First-principles data

formula	space group	method	remark	result
CeMnNi4	F-43m	r2SCAN meta-GGA	metallic, and in good metals electrons carry most of the heat	bulk-to-shear modulus ratio 2.31; longitudinal elastic wave velocity (v_l) 5.17 km/s; v_t 2.71 km/s; v_m 3.03 km/s; Debye temperature 377 K; minimum lattice contribution to the thermal conductivity 1.0 W/(m K)
Nb₂CrMn₃	No. 166	r2SCAN meta-GGA	-	shear elastic modulus 104 GPa; modulus of elasticity 247 GPa; Poisson ratio 0.19; density 7.87 g/cm3; B 131 GPa; elastic anisotropy index Aᵁ 0.11